Computed values

MnCoSe [F-43m] / DFT (PBEsol) / theoretical density 7.576 g/cm³ / average nearest-neighbour interatomic distance 2.394 Å / unit-cell parameter a 5.530 Å / Se-site bond length averaged over the 4 nearest neighbours 2.394 Å
KScHf2O6 [P4/mmm] / r2SCAN meta-GGA / theoretical density 6.795 g/cm³ / average nearest-neighbour interatomic distance 2.166 Å / unit-cell parameter a 4.022 Å / length of lattice vector c 8.114 Å / Sc-site bond length averaged over the 12 nearest neighbours 2.686 Å